Simulation summary

We ran PBEsol on the band of the Si-O stretch of OH bonded to Si (mixed with the motion of the slab's own bonds; 4 modes per cell) at the reacting site after the step O-H* + SiMe3(NEt2) → O-SiMe2(NEt2)* + CH4 on amorphous SiO2 with 4.1 OH per nm² (1.5 nm² cell) (remark: one small patch, and a learned potential made the glass; the product may have lower forms) and found that its ⟨d⟩ of the stretching bonds is 1.623 Å.